DFT results

When cubic CdMnCr4S8 (F-43m) is calculated with DFT (r2SCAN), the magnetisation is 0.31 T.
When orthorhombic LaAu5Ga2 (Immm) is calculated with DFT (r2SCAN), the interband ε2 (3 eV) is 8.0 and the interband ε2 (5 eV) is 6.7.
We ran hybrid DFT (HSE06) on rhombohedral Ca4Y3ScSe8 (R-3m) and found that its calculated band gap is 0.00 eV.
When WO2F2 (Pmc21) is calculated with r2SCAN+rVV10, the gap slope with pressure is -69.9 meV/GPa, the calculated gap slope with log volume is 0.95 eV, the calculated least direct gap slope with log volume is 0.88 eV and the hydrostatic bulk modulus is 13.5 GPa.